Simulation summary

- gaseous NbBr2: r2SCAN-D4//PBE0-D3(BJ) energy of the broken-symmetry doublet relative to the quartet 48.9 kJ/mol
- gaseous CoCl2(CO): ωB97M-V//PBE0-D3(BJ) (remark: a ground state's spin is unsure) energy of the broken-symmetry doublet relative to the quartet 52.8 kJ/mol
- gaseous MoI3: r2SCAN-D4//PBE0-D3(BJ) energy of the broken-symmetry doublet relative to the quartet 53.2 kJ/mol